Calculated properties

According to r²SCAN+rVV10, orthorhombic antipolar Hf0.5Zr0.5O2 (space group No. 61, Pbca) containing tin on 6.25% of its cation sites (zero stress, one Hf15Zr15Sn2O64 special quasirandom structure (SQS)) has a cell volume divided by the number of cation sites of 33.22 Å³.
At the r²SCAN+rVV10 level, magnesium-doped wurtzite ZnO (25% of cation sites) (zero stress, one Zn36Mg12O48 SQS supercell, coherent switching path through the planar layered-hexagonal structure) shows a V‡ per cation site of 22.48 Å³, a (c/a)_TS of 1.321 and a calculated band gap (at the transition state) of 1.93 eV.
At the r²SCAN+rVV10 level, cation–anion co-doped tetragonal Hf0.5Zr0.5O2 (P42/nmc) with Ta on 3.12% of cation sites and N on 1.56% of anion sites (zero stress, one Zr16Hf15TaO63N special quasirandom structure (SQS)) shows a cell volume divided by the number of cation sites of 33.29 Å³.
At the r²SCAN+rVV10 level, dysprosium-doped AlN, hexagonal BN-like polymorph with planarity enforced, 8.33% cation-site doping (zero stress, one Al44Dy4N48 special quasirandom structure (SQS)) shows a cell volume divided by the number of cation sites of 20.63 Å³ and a c/a lattice parameter ratio of 1.269.